Simulation summary

isolated slab with 6 metal-atom layers built from bulk P42/nmc Hf0.5Zr0.5O2 in the (110) orientation, indexed on a 3.6 × 3.6 × 5.2 Å cell, Hf and Zr in alternate planes, with 1 × (O replaced by 2 Cl) on each face per 26 Å² cell / PBEsol on r2SCAN+rVV10 geometries (remark: not checked against measurements; the film left that phase as it relaxed, and what it became depends on the search; the bare film is only metastable) / substitution energy per O replaced with 2 Cl, relative to the clean slab, with HCl as reactant and H2O as by-product (negative if exothermic) -1.959 eV
substrate-free ZrO2 film 6 cation layers thick, cut parallel to the (100) plane of the antipolar Pbca crystal, indexed on a 10.1 × 5.3 × 5.1 Å cell, with 2 × (O added as a peroxide) on each face per 27 Å² cell / one-shot HSE06 on r2SCAN+rVV10 orbitals and geometries (remark: not checked against measurements; the bare film is only metastable) / energy of the peroxide-bearing film minus that of the bare film and the O2 consumed, per added O 0.283 eV / change in ionization potential relative to the bare film (from the bulk VBM, averaged over both surfaces) 1.67 eV
slab model of the orthorhombic Pca21 HfO2 (101) surface (free-standing, 8 cation layers), polar axis c, with 3 × (O added as a peroxide) on each face per 36 Å² cell / LDA on r2SCAN+rVV10 geometries (remark: not checked against measurements; includes the effect of the field from its faces' net charge; the bare film is only metastable) / energy of the peroxide-bearing film minus that of the bare film and the O2 consumed, per added O -0.099 eV